First-principles data

r2SCAN+rVV10 run on C10H12Br10S8 [P-1, #2] finished: electron occupation of the 2p subshell per carbon atom = 3.2, electron occupation of the 1s subshell per hydrogen atom = 0.6, mean energy of the filled hydrogen 1s states measured from the valence band edge = -5.74 eV, electron occupation of the 3p subshell per sulfur atom = 3.8, electron occupation of the 4p subshell per bromine atom = 5.1, mean energy of the filled bromine 4p states measured from the valence band edge = -2.61 eV
r2SCAN+rVV10 run on FrRbAu4P2 [I-4m2] finished: electron occupation of the 4p subshell per rubidium atom = 6.0, mean energy of the filled rubidium 4p states measured from the valence band edge = -12.01 eV, electron occupation of the 5d subshell per gold atom = 9.7, mean energy of the filled gold 5d states measured from the valence band edge = -3.80 eV, electron occupation of the 3p subshell per phosphorus atom = 4.2, mean energy of the filled phosphorus 3p states measured from the valence band edge = -2.90 eV
r2SCAN meta-GGA run on Ca2Ni3GaSi4 [P-4m2] finished: electron occupation of the 3p subshell per silicon atom = 3.2, DOS-weighted average of E − EF over occupied Si 3p states = -3.43 eV
r2SCAN meta-GGA run on intermetallic Pd5Cu5Ag2 [P-1, #2] finished: electron occupation of the 4d subshell per palladium atom = 9.5, DOS-weighted average of E − EF over occupied Pd 4d states = -2.50 eV, electron occupation of the 3d subshell per copper atom = 9.8, DOS-weighted average of E − EF over occupied Cu 3d states = -2.26 eV, electron occupation of the 4d subshell per silver atom = 9.8, DOS-weighted average of E − EF over occupied Ag 4d states = -4.75 eV
r2SCAN meta-GGA run on FePd5Te (iron palladium telluride) [P4/mmm, #123] finished: electron occupation of the 3d subshell per iron atom = 6.3, DOS-weighted average of E − EF over occupied Fe 3d states = -4.24 eV, electron occupation of the 4d subshell per palladium atom = 9.3, DOS-weighted average of E − EF over occupied Pd 4d states = -3.18 eV, electron occupation of the 5s subshell per tellurium atom = 1.7, DOS-weighted average of E − EF over occupied Te 5s states = -12.85 eV
r2SCAN meta-GGA run on PbEuF7 (lead europium fluoride) [P2_1, #4] finished: electron occupation of the 4f subshell per europium atom = 6.1, mean energy of the filled europium 4f states measured from the valence band edge = -0.57 eV, electron occupation of the 2p subshell per fluorine atom = 5.5, mean energy of the filled fluorine 2p states measured from the valence band edge = -2.44 eV
r2SCAN+U+rVV10 run on Br6Cl2MnPb3 [C2/m, #12] finished: electron occupation of the 6s subshell per lead atom = 2.0, mean energy of the filled lead 6s states measured from the valence band edge = -6.36 eV, electron occupation of the 6p subshell per lead atom = 1.3, electron occupation of the 3d subshell per manganese atom = 5.2, mean energy of the filled manganese 3d states measured from the valence band edge = -3.19 eV, electron occupation of the 4p subshell per bromine atom = 5.5
r2SCAN meta-GGA run on AgO7P2Sc [P2_1/c, #14] finished: electron occupation of the 4d subshell per silver atom = 9.9, mean energy of the filled silver 4d states measured from the valence band edge = -0.79 eV, electron occupation of the 3d subshell per scandium atom = 1.1, mean energy of the filled scandium 3d states measured from the valence band edge = -4.09 eV, electron occupation of the 3p subshell per phosphorus atom = 1.1, mean energy of the filled phosphorus 3p states measured from the valence band edge = -5.82 eV
r2SCAN meta-GGA run on intermetallic LaY2Pt9 [R-3m, #166] finished: electron occupation of the 5d subshell per lanthanum atom = 2.1, DOS-weighted average of E − EF over occupied La 5d states = -3.20 eV, electron occupation of the 4f subshell per lanthanum atom = 0.2, DOS-weighted average of E − EF over occupied La 4f states = -2.26 eV, electron occupation of the 4d subshell per yttrium atom = 2.0, DOS-weighted average of E − EF over occupied Y 4d states = -3.31 eV
r2SCAN+U run on Rb2PdPu3O12 (rubidium palladium plutonium oxide) [R-3, #148] finished: electron occupation of the 4p subshell per rubidium atom = 6.0, mean energy of the filled rubidium 4p states measured from the valence band edge = -10.01 eV, electron occupation of the 4d subshell per palladium atom = 7.7, mean energy of the filled palladium 4d states measured from the valence band edge = -3.75 eV, electron occupation of the 6d subshell per plutonium atom = 1.6, mean energy of the filled plutonium 6d states measured from the valence band edge = -3.74 eV
r2SCAN meta-GGA run on K2O15Si6Ti [Cc, #9] finished: electron occupation of the 3p subshell per potassium atom = 6.0, mean energy of the filled potassium 3p states measured from the valence band edge = -11.31 eV, electron occupation of the 3d subshell per titanium atom = 1.9, mean energy of the filled titanium 3d states measured from the valence band edge = -3.13 eV, electron occupation of the 3p subshell per silicon atom = 0.9, mean energy of the filled silicon 3p states measured from the valence band edge = -4.76 eV
r2SCAN meta-GGA run on intermetallic Ti2NbMo [Cmcm, #63] finished: electron occupation of the 3d subshell per titanium atom = 2.8, DOS-weighted average of E − EF over occupied Ti 3d states = -1.39 eV, electron occupation of the 4d subshell per niobium atom = 4.4, DOS-weighted average of E − EF over occupied Nb 4d states = -1.67 eV, electron occupation of the 4d subshell per molybdenum atom = 5.4, DOS-weighted average of E − EF over occupied Mo 4d states = -1.96 eV